| formula | space group | theory | remark | result |
|---|---|---|---|---|
| Fe$_5$Mn$_{24}$ | No. 42 | r2SCAN meta-GGA | - | elastic constant (C44) 38.4 GPa; elastic constant (C55) 44.3 GPa; elastic constant (C66) 69.6 GPa |
| TcTl$_2$OF$_5$ | No. 42 | r²SCAN+rVV10 | - | sizes of spin moments (with spin-orbit coupling, Tc) 0.93 μB; net spin moment (with spin-orbit coupling) 1.99 μB per formula unit |
| Ga$_4$InBa$_2$Ge$_3$ | No. 115 | r2SCAN meta-GGA | metallic, and in good metals electrons carry most of the heat | bulk over shear modulus 2.34; longitudinal sound speed 3.64 km/s; transverse sound speed 1.90 km/s; mean sound speed 2.12 km/s; Debye temperature 219 K; minimum lattice thermal conductivity 0.50 W/(m K) |
| Sn$_2$AuPdLa | No. 119 | r2SCAN meta-GGA | - | nearest neighbours (Au–Sn) 2.69 Å; nearest neighbours (Pd–Sn) 2.69 Å; nearest neighbours (La–Sn) 3.58 Å |
| GaIn$_5$Ca$_6$ | No. 65 | r2SCAN meta-GGA | - | interband ε2 (3 eV) 8.4; interband ε2 (5 eV) 5.2 |
| miassite (Rh$_{17}$S$_{15}$) | - | r2SCAN meta-GGA | - | nearest neighbours (Rh–S) 2.28 Å |
| PaCo2Ir | P4/mmm | r2SCAN meta-GGA | - | mean Bader basin volume (Pa) 17.1 Å³; mean Bader basin volume (Co) 12.0 Å³; mean Bader basin volume (Ir) 18.7 Å³ |
| ZnCo$_2$Fe | No. 123 | r2SCAN meta-GGA | - | states at the Fermi level per eV per atom of its element (Fe 3d) 0.12; states at the Fermi level per eV per atom of its element (Co 3d) 0.61; states at the Fermi level per eV per atom of its element (Zn 3d) 0.023 |